{"formula": "Zn3SnSi2O9", "sg": "C2", "xc": "DFT-HSE06", "calculated band gap [eV]": 3.47}
{"formula": "TaPO5", "sg": "P4/nmm", "xc": "DFT-PBEsol", "elastic constant C44 [GPa]": 49.90, "Poisson's ratio (Hill average)": 0.286, "longitudinal speed of sound in a polycrystal [km/s]": 6.497, "transverse speed of sound in a polycrystal [km/s]": 3.555, "elastic Debye temperature [K]": 517.0}
{"formula": "Pd3CuZn", "sg": "Cmcm", "case": "neutral Pd vacancy (site 2 of 3), 30-atom supercell", "xc": "optPBE-vdW", "density of states within about 0.4 eV of the Fermi level [states/eV per atom]": 0.514}
{"formula": "Hf4AuGeN2", "sg": "P-6m2", "xc": "DFT-r2SCAN", "lattice constant a [Å]": 3.240, "lattice constant c [Å]": 13.64, "density [g/cm³]": 13.55, "mean distance to the nearest neighbour [Å]": 2.398, "shortest distance between two atoms [Å]": 2.234}